With r2SCAN, we obtain for neutral hafnium on the vanadium site in HfVMn4 (space group F-43m, no. 216) (24-atom supercell) (remark: doubtful) a mean outward shift of the defect site's first shell of neighbours of 0.012 Å and a largest shift of a host atom of 0.035 Å.